Pb5GeTe6 (space group C2/m)
functional: r2SCAN
remark: doubtful
harmonic average of the effective mass of holes over crystal directions: 0.115 mₑ

tetragonal SrTe3 (strontium telluride) (space group P4/mbm, tetragonal)
functional: r2SCAN
remark: doubtful: the cell's symmetry or starting geometry may have kept it from a lower structure
harmonic average of the effective mass of holes over crystal directions: 0.296 mₑ

trigonal Mg2STe (space group P3m1, trigonal)
functional: HSE06
calculated lowest direct band-gap energy E_dir: 2.387 eV

rhombohedral NaIrF6 (sodium iridium fluoride) (space group R-3, rhombohedral), +1.5% [1-100] uniaxial strain
functional: r2SCAN
magnetic moment: 0.25 μB/atom